DFT results

Compound	Space group	System	Method	Remark	Result
β-Si3N4(0001) surface terminated with 6.0 OH nm⁻² and 6.0 NH nm⁻²	-	reaction N-H* + HfI4 → N-HfI3* + HI, 1.50 nm² cell	rev-vdW-DF2//r2SCAN+rVV10	r2SCAN+rVV10 missed its lab check on barriers; other bonds change too; the saddle may be that of another motion; the slab has a lower form	transition-state energy (relative to the separated reactants) 0.93 eV
amorphous SiO2 with a surface OH density of 4.1 nm⁻²	-	surface O atom (bonded to Si, and to Si of the adsorbate; 0.3 Å below the adsorbate-free surface's top heavy atom; one of 2 alike) beside the adsorbed product of the step O-H* + O-SiMe2(NMe2)* → (O)2SiMe2* + HNMe2 (earlier: SiMe2(NMe2)2 binds at O-H and loses NMe2 as HNMe2), coverage 0.69 per nm²	r2SCAN ΔSCF on r2SCAN+rVV10 geometries	its lab check passed, but had no case like this; one small patch, and a learned potential made the glass; the surface is metastable, as it has a lower form; the product may have lower forms	core-level O 1s binding energy (from the vacuum level of the adsorbate-free surface, calibrated to one measured line) 537.98 eV; core-level O 1s binding-energy shift (relative to the substrate's own line) -0.22 eV; initial-state part of the O 1s shift (relative to the substrate's own line) -0.30 eV; final-state (screening) part of the O 1s shift (relative to the substrate's own line) 0.08 eV
ZnInGaO4	R3m, no. 160	silicon substitutional on gallium, ordered model, charge +1, no free-carrier scattering, 1e20 defects/cm³, averaged over directions	HSE06 (partly with r2SCAN force constants) + T-matrix and Boltzmann transport	the same calculation in r2SCAN missed its lab check on dopants that give free carriers; the defect's scattering is probably a little low; the real, disordered material conducts heat much less well	lattice thermal conductivity at 300 K (with only the defect's force-constant change) 24.3 W/(m K)
process HfS2(g) + e⁻ → HfS(g) + S⁺(g) + 2e⁻	-	-	ωB97M-V//ωB97X-D3(BJ)	not checked against measurements	thermochemical threshold energy at 0 K 14.83 eV